* SiGe (space group P-6m2): PET-MAD-S 1.6 (machine-learned potential) volume 21 Å³ per atom
* ScAl2N3 (space group Cc): DFT-PBE volume 12 Å³ per atom
* GdCoNi4 (space group Cmmm): DFT-PBEsol volume 13 Å³ per atom
* NaLi3H4 (space group Pm-3m): PET-MAD-S 1.6+D3(BJ) (machine-learned potential) volume 9 Å³ per atom